According to r2SCAN meta-GGA, C2Si3O10 [#5] has a computed band gap of 6.65 eV.
According to vdW-DF-C09, Pb3ZrTi2O9 [Pmm2] (+3% biaxial strain in the (010) plane) has a computed band gap of 2.17 eV.
At the DFT (PBEsol) level, MgCdO2 [R-3m] (on the lattice of MgZnO2) shows a computed band gap of 2.01 eV.
According to GW (G₀W₀@PBE), GaAl2PAs2 [#156] (under biaxial strain of +2% in the (0001) plane) has a computed band gap of 1.75 eV.